DFT results

compound; case; functional; remark; Eb = E_slab + E_atom − E_slab+atom [eV]
a single Mo adatom on Si(110), with one H on each top Si atom; including any reaction with the surface; rev-vdW-DF2; "the same calculation in r2SCAN+rVV10 missed its lab check; it reacts with the surface, and a lower structure may well be missing"; 3.69
one Ir atom adsorbed on the bare (0001) surface of α-Al2O3; adsorbed without reacting with the surface; PBEsol; the same calculation in r2SCAN+rVV10 missed its lab check; 2.52
individual Ni atom on the (110) surface of W; adsorbed without reacting with the surface; RPBE; the same calculation in r2SCAN+rVV10 missed its lab check; 4.31
single W adatom on α-cristobalite SiO2(101) with 4.9 single silanols per nm²; adsorbed without reacting with the surface; HSE06+D3(BJ)//r²SCAN+rVV10; "the same calculation in r2SCAN+rVV10 missed its lab check; rests on an intact structure that is metastable against reacting with the surface"; 0.39
one adsorbed Rh atom on the bare (100) surface of TiN; adsorbed without reacting with the surface; PBEsol; the same calculation in r2SCAN+rVV10 missed its lab check; 4.53
individual Ag atom on the (111) surface of Cu; adsorbed without reacting with the surface; r²SCAN+rVV10; this method missed its lab check; 2.73
single Sn adatom on Ru(0001), with a quarter layer of O in hcp hollows (2×2); adsorbed without reacting with the surface; r²SCAN+rVV10; "this method missed its lab check; the slab's magnetism may be an artefact"; 4.26
one adsorbed Mo atom on the bare (100) surface of MgO; adsorbed without reacting with the surface; rev-vdW-DF2; the same calculation in r2SCAN+rVV10 missed its lab check; 0.60
one adsorbed Ru atom on the bare (100) surface of ZrN; adsorbed without reacting with the surface; r²SCAN+rVV10; this method missed its lab check; 4.54
individual Ti atom on the (111) surface of Al; adsorbed without reacting with the surface; PBEsol; the same calculation in r2SCAN+rVV10 missed its lab check; 3.71
Pd/θ-TaN(0001) (single adatom, clean Ta-terminated surface); adsorbed without reacting with the surface; r²SCAN+rVV10; "this method missed its lab check; the program warned about an electronic state; the slab's magnetism may be an artefact"; 5.38